delafossite LuAgO2, hole transport by HSE06+SOC -> S at carrier concentration 1e+18 cm⁻³ and T = 600 K 785 uV/K, S at carrier concentration 1e+19 cm⁻³ and T = 600 K 586 uV/K, S at carrier concentration 1e+20 cm⁻³ and T = 600 K 389 uV/K, S at carrier concentration 1e+21 cm⁻³ and T = 600 K 198 uV/K
NaGe3P3 in Pmc2_1, electrons in the conduction band by HSE06+SOC -> S at carrier concentration 1e+18 cm⁻³ and T = 600 K -484 uV/K, S at carrier concentration 1e+19 cm⁻³ and T = 600 K -292 uV/K, S at carrier concentration 1e+20 cm⁻³ and T = 600 K -156 uV/K, S at carrier concentration 1e+21 cm⁻³ and T = 600 K -116 uV/K
Ta3Ru5B2 in P4/mbm, electrons in the conduction band by HSE06+SOC -> S at carrier concentration 1e+18 cm⁻³ and T = 600 K -9 uV/K, S at carrier concentration 1e+19 cm⁻³ and T = 600 K -9 uV/K, S at carrier concentration 1e+20 cm⁻³ and T = 600 K -9 uV/K, S at carrier concentration 1e+21 cm⁻³ and T = 600 K -3 uV/K
Ba2SrTi3O9 in Cmm2, electrons in the conduction band by HSE06+SOC -> S at carrier concentration 1e+18 cm⁻³ and T = 600 K -610 uV/K, S at carrier concentration 1e+19 cm⁻³ and T = 600 K -413 uV/K, S at carrier concentration 1e+20 cm⁻³ and T = 600 K -223 uV/K, S at carrier concentration 1e+21 cm⁻³ and T = 600 K -74 uV/K